## MgSc$_{4}$PtCu$_{2}$ (space group R-3m, No. 166), neutral vacant Cu site, relative to the pure elements, supercell of 32 atoms
optB88-vdW results
remark: doubtful: it includes the strain energy of another functional's geometry
E$_{f}$: 1.36 eV

## Nb$_{8}$AsP$_{7}$ (space group Amm2, No. 38), neutral vacant Nb site (site 4 of 6), relative to the pure elements, supercell of 32 atoms
HSE06 results
remark: doubtful: it includes the strain energy of another functional's geometry
E$_{f}$: 5.07 eV

## Sc$_{2}$InN$_{3}$ (space group C2/c, No. 15), neutral vacant Sc site (site 1 of 2), relative to the pure elements, supercell of 36 atoms
PET-OMat-S (machine-learned potential) results
E$_{f}$: 8.69 eV

## GdBiO$_{3}$ (space group Cm, No. 8), neutral vacant O site (site 2 of 4), relative to the pure elements, supercell of 30 atoms
HSE06 results
remark: doubtful: it includes the strain energy of another functional's geometry
E$_{f}$: 4.28 eV

## MoRh$_{7}$ (space group Fm-3m, No. 225), neutral vacant Rh site (next to 12 Rh), supercell of 32 atoms, under rhodium-rich conditions
PET-OMAD-S (machine-learned potential) results
E$_{f}$: 1.92 eV

## FePd$_{9}$Ag$_{2}$ (space group P4/mmm, No. 123), neutral vacant Pd site (site 2 of 4), relative to the pure elements, supercell of 24 atoms
r²SCAN results
E$_{f}$: 1.10 eV

## Si$_{7}$Ge$_{2}$Sn$_{5}$ (space group Cm, No. 8), neutral vacant Si site (site 1 of 7), relative to the pure elements, supercell of 42 atoms
HSE06 results
remark: doubtful: it includes the strain energy of another functional's geometry
E$_{f}$: 2.12 eV

## TaNbP$_{2}$ (space group C2, No. 5), neutral vacant Ta site (site 2 of 2), relative to the pure elements, supercell of 36 atoms
HSE06 results
remark: doubtful: it includes the strain energy of another functional's geometry
E$_{f}$: 5.27 eV

## RuIr6Ga (space group P4/mmm), neutral B interstitial, 32-atom cell, from the pure elements
r²SCAN results
remark: doubtful
E$_{f}$: 0.34 eV

## SnSiGe$_{2}$ (space group P-4m2, No. 115), neutral vacant Sn site, relative to the pure elements, supercell of 32 atoms
r²SCAN results
remark: doubtful
E$_{f}$: 2.44 eV

## MgZnO2 (space group Pmc21), neutral Mg vacancy, 32-atom cell, from the pure elements
SevenNet-0 (machine-learned potential) results
E$_{f}$: 7.69 eV

## InGa$_{3}$P$_{2}$As$_{2}$ (space group P-4m2, No. 115), neutral H at an interstitial site, relative to the pure elements, supercell of 32 atoms
r²SCAN results
E$_{f}$: 1.83 eV

## CdSbO3 (space group R3), neutral F interstitial, 30-atom cell, from the pure elements
SevenNet-l3i5 (machine-learned potential) results
E$_{f}$: -2.28 eV

## Ti$_{2}$IrRh$_{9}$ (space group P4/mmm, No. 123), neutral vacant Rh site (site 2 of 4), relative to the pure elements, supercell of 48 atoms
PBEsol results
E$_{f}$: 2.87 eV

## Pd$_{4}$Cu$_{3}$In$_{2}$ (space group C2/m, No. 12), neutral Cu on the In site, relative to the pure elements, supercell of 36 atoms
r²SCAN results
E$_{f}$: 1.21 eV

## CuNiIrS$_{4}$ (space group Imma, No. 74), neutral Ni on the Ir site, relative to the pure elements, supercell of 28 atoms
PBEsol results
E$_{f}$: 0.20 eV